Calculated properties

At the PET-OMat-S (machine-learned potential) level, the (0001) face of Mo3 Te3 Tl1 (space group P6_3/m) (6.8 Å thick film) shows a specific surface energy of 0.73 J/m2.